## CaPd2Zn2 (P4/mbm, No. 127), In(Pd), 1 in every 12 substituted
vdW-DF-cx results
remark: doubtful: it includes the strain energy of another functional's geometry
substitution energy: 1.6 eV

## Hf4InN3 (P6_3/mmc, No. 194), C(N) (site 2 of 2), 1 in every 18 substituted
HSE06 results
substitution energy: 0.8 eV

## fct CoPt, As(Co), 1 in every 16 substituted
MACE-MPA-0 (machine-learned potential) results
substitution energy: 0.6 eV

## D03 Cu3Al, W(Cu) (next to 4 Al and 4 Cu), 1 in every 24 substituted
PET-OMat-S (machine-learned potential) results
substitution energy: 2.0 eV

## Ba2TaRuO6 (P4/mmm, No. 123), N(O) (next to 2 Ta), 1 in every 24 substituted
optB86b-vdW results
remark: doubtful: it includes the strain energy of another functional's geometry
substitution energy: 3.5 eV

## ScZrN2 (P4/mmm, No. 123), Mo(Sc), 1 in every 8 substituted
rMS-RPBEl results
remark: doubtful: it includes the strain energy of another functional's geometry
substitution energy: 3.6 eV

## Zn3V2O8 (Cmce, No. 64), Te(V), 1 in every 4 substituted
r2SCAN results
substitution energy: 6.8 eV

## ZrNbAlC (P6_3mc, No. 186), Ga(Al), 1 in every 8 substituted
HSE06 results
remark: doubtful: it includes the strain energy of another functional's geometry
substitution energy: -0.1 eV

## NiBiTe (Pmn21), Co substituting for Ni, 1 in 8
optB86b-vdW results
remark: doubtful: it includes the strain energy of another functional's geometry
substitution energy: 0.2 eV

## AlB4P3As2 (R3m, No. 160), Sb(P) (site 1 of 3), 1 in every 12 substituted
PBEsol results
substitution energy: 1.6 eV

## RuZnSn4 (I4/mcm, No. 140), Cu(Ru), 1 in every 4 substituted
r2SCAN results
remark: doubtful
substitution energy: 2.4 eV

## Cs2PtH4 (P4_2/mnm, No. 136), Ag(Pt), 1 in every 4 substituted
r2SCAN results
substitution energy: 3.2 eV

## Pd4AuCu3 (P4/mmm, No. 123), Ni(Cu) (site 2 of 3), 1 in every 12 substituted
PBEsol results
substitution energy: 0.4 eV

## La2Rh3ZnSi4 (P-4m2, No. 115), Au(Rh) (5-fold site), 1 in every 12 substituted
MACE-MPA-0 (machine-learned potential) results
substitution energy: 0.9 eV

## Ta3WIr4 (Pmmm), Pd substituting for Ir (next to 4 Ir, 6 Ta and 2 W), 1 in 16
BEEF-vdW results
remark: doubtful: it includes the strain energy of another functional's geometry
substitution energy: 0.7 eV

## Mg3In2Sn3 (P-1), Bi substituting for Sn (next to 4 In, 6 Mg and 2 Sn), 1 in 12
HSE06 results
remark: doubtful: the cells may differ in a second way, such as a distortion that only some of them made, so their differences needn't come from the stated change
substitution energy: 0.0 eV